{"compound": "Ta₂Se", "space_group": "P4/nmm, No. 129", "method": "PBEsol + SOC", "unscreened plasma energy ħω_pl [eV]": 2.3, "vF,rms [×10⁶ m/s]": 0.22, "logarithmic average phonon frequency ω_log [meV]": 13, "α²F(ω)/ω-weighted RMS phonon energy [meV]": 15, "electron-phonon coupling constant λ times mean square phonon energy [meV²]": 160, "phonon energy ħω where cumulative λ(ω) reaches λ/2 [meV]": 13}
{"compound": "CaFe₃O(PO₄)₃", "space_group": "P2₁/m, No. 11", "method": "HSE06", "high-frequency dielectric constant": 3.38, "refractive index": 1.84, "Δn": 0.050, "sub-bandgap reflectance": 0.087, "αel [Å³ per formula unit]": 25.3}
{"compound": "SrAl₂Te₂Se₂", "space_group": "Cccm, No. 66", "system": "at 600 K", "method": "r²SCAN+rVV10", "a-axis lattice thermal conductivity of a single 100 nm grain [W/(m·K)]": 0.86, "lattice contribution to the thermal conductivity along b within one grain of size 100 nm [W/(m·K)]": 0.41, "phonon thermal conductivity in the c direction inside one 100 nm grain [W/(m·K)]": 0.39}
{"compound": "Ba₂BiAlS₅", "space_group": "Cmc2₁, No. 36", "method": "r²SCAN", "remark": "signs depend on the cell's orientation", "nonlinear optical coefficient d32 [pm/V]": 5.35, "nonlinear optical coefficient d33 [pm/V]": 4.25, "nonlinear optical coefficient d31 [pm/V]": 0.77}
{"compound": "CdInSbTe", "space_group": "R3m, No. 160", "system": "n-type conduction", "method": "HSE06 + SOC", "(PF/τ)_max (300 K) [×10¹⁰ W/(m K² s)]": 0.83, "(PF/τ)_max (600 K) [×10¹⁰ W/(m K² s)]": 2.4, "(PF/τ)_max (900 K) [×10¹⁰ W/(m K² s)]": 7.4}
{"compound": "GaMoF₆", "space_group": "R3̄, No. 148", "system": "at 600 K", "method": "r²SCAN+U", "a-axis lattice thermal conductivity of a single 100 nm grain [W/(m·K)]": 3.6, "lattice contribution to the thermal conductivity along b within one grain of size 100 nm [W/(m·K)]": 3.6, "phonon thermal conductivity in the c direction inside one 100 nm grain [W/(m·K)]": 5.0}
{"compound": "indium orthovanadate-V", "method": "r²SCAN + SOC", "Seebeck coefficient along the maximum-conductivity direction at zero doping and T = 900 K [uV/K]": 330, "Seebeck coefficient S of the undoped material at 900 K along the axis of second-highest conductivity [uV/K]": 205, "Seebeck coefficient α without doping (third most conductive axis, T = 900 K) [uV/K]": -553}
{"compound": "ScRhSb", "space_group": "F-43m", "method": "PBEsol + SOC", "Tc with μ* = 0.10 [K]": 1.1, "Tc with μ* = 0.16 [K]": 0.20}
{"compound": "RbSmSe₂", "space_group": "R3̄m, No. 166", "system": "n-type conduction", "method": "r²SCAN + SOC", "(PF/τ)_max (300 K) [×10¹⁰ W/(m K² s)]": 12, "(PF/τ)_max (600 K) [×10¹⁰ W/(m K² s)]": 34, "(PF/τ)_max (900 K) [×10¹⁰ W/(m K² s)]": 60}
{"compound": "La₂MgCrO₆", "space_group": "C2/m, No. 12", "method": "r²SCAN+U", "remark": "without LO-TO splitting", "highest phonon wavenumber at q = 0 (without LO–TO splitting) [cm⁻¹]": 731}
{"compound": "Ca₂PtGe₃", "space_group": "P6/mmm, No. 191", "method": "PBEsol + SOC", "ħω_p,a [eV]": 2.5, "ωp (E ∥ c) [eV]": 3.7}
{"compound": "Ba2NdNbO6", "space_group": "Fm-3m", "system": "holes", "method": "HSE06", "900 K Seebeck coefficient when doped to 1e+18 carriers per cubic centimeter [uV/K]": 881, "900 K Seebeck coefficient when doped to 1e+19 carriers per cubic centimeter [uV/K]": 682, "900 K Seebeck coefficient when doped to 1e+20 carriers per cubic centimeter [uV/K]": 484, "900 K Seebeck coefficient when doped to 1e+21 carriers per cubic centimeter [uV/K]": 288}
{"compound": "PbVO3", "space_group": "P4mm", "system": "at 300 K", "method": "r²SCAN+U", "lattice contribution to the thermal conductivity [W/(m·K)]": 11, "lattice thermal conductivity κl in the absence of isotopic disorder [W/(m·K)]": 11, "κ_lat (grain size 100 nm) [W/(m·K)]": 6.3, "lattice thermal diffusivity (D_lat) [mm²/s]": 4.7, "isochoric heat capacity per unit volume [MJ/(m³ K)]": 2.41, "Cv-weighted anharmonic phonon linewidth as % of frequency": 1.8}
{"compound": "CuMgP₄O₁₂", "space_group": "C2/c, No. 15", "system": "at 600 K", "method": "r²SCAN", "phonon thermal conductivity along the a axis [W/(m·K)]": 1.4, "lattice thermal conductivity along the b axis [W/(m·K)]": 1.4, "c-axis phonon thermal conductivity kph [W/(m·K)]": 1.4}
{"compound": "Rb₃Au₃Sb₂", "space_group": "R3̄m, No. 166", "system": "n-type conduction", "method": "HSE06 + SOC", "300 K Seebeck coefficient when doped to 1e+18 carriers per cubic centimeter [uV/K]": -372, "300 K Seebeck coefficient when doped to 1e+19 carriers per cubic centimeter [uV/K]": -185, "300 K Seebeck coefficient when doped to 1e+20 carriers per cubic centimeter [uV/K]": -73, "300 K Seebeck coefficient when doped to 1e+21 carriers per cubic centimeter [uV/K]": -38}
{"compound": "Rb₂Te₅", "space_group": "C2/m, No. 12", "system": "n-type conduction", "method": "r²SCAN + SOC", "remark": "The undoped crystal's own electrons and holes change the coefficient by 10 μV/K or more up to 10¹⁸ per cm³ at 600 K and up to 10¹⁹ at 900 K, and the second set's often at heavier doping and lower temperature too. Those values hang on the gap, and on giving electrons and holes the same relaxation time. r2SCAN usually makes a gap too narrow. HSE06 gives these bands a gap of 0.76 eV", "900 K Seebeck coefficient when doped to 1e+18 carriers per cubic centimeter [uV/K]": -223, "900 K Seebeck coefficient when doped to 1e+19 carriers per cubic centimeter [uV/K]": -352, "900 K Seebeck coefficient when doped to 1e+20 carriers per cubic centimeter [uV/K]": -281, "900 K Seebeck coefficient when doped to 1e+21 carriers per cubic centimeter [uV/K]": -94}